Simulation summary

When V_Hg^× in mercury cadmium oxide HgCd5O6 (C2/m) (Hg-rich) is calculated with r²SCAN, the ΔEf without atomic relaxation is 3.11 eV.
We ran r²SCAN on a neutral Sr vacancy in Sr3Pt2In2 (Pbcm) (site 8e at 0.35 0.6 0.09, Sr-rich) and found that its ΔEf without atomic relaxation is 2.60 eV and its Δμ_tot is 0.0 μ_B.
We ran r²SCAN on V_Zn^× in Nd-Zn compound NdZn11 (I41/amd) (site 8d at 0 0 0.5, Zn-rich) and found that its ΔEf without atomic relaxation is 0.79 eV.
We ran r²SCAN on a neutral Sc vacancy in MgSc2S4 (Fd-3m) (Sc-rich) and found that its ΔEf without atomic relaxation is 10.20 eV and its Δμ_tot is 1 μ_B.
When V_Ti^× in lanthanum aluminum titanium sulfide La3AlTiS7 (P63) (Ti-rich) is calculated with r²SCAN, the ΔEf without atomic relaxation is 2.04 eV and the Δμ_tot is -4 μ_B.
We ran r2SCAN+rVV10 on v_S^× in rubidium lithium vanadium sulfide Rb2LiVS4 (Fddd) (S-rich) and found that its ΔEf without atomic relaxation is 3.64 eV.
We ran r²SCAN on V_P^× in ordered Ga0.5Al0.5P (R3m) (site 3a at 0 0 0.62, P-rich) and found that its ΔEf without atomic relaxation is 4.43 eV and its Δμ_tot is 1 μ_B.
When V_S^× in InSiS3 (P-31m) (S-rich) is calculated with r2SCAN+rVV10, the ΔEf without atomic relaxation is 3.11 eV and the Δμ_tot is 0.0 μ_B.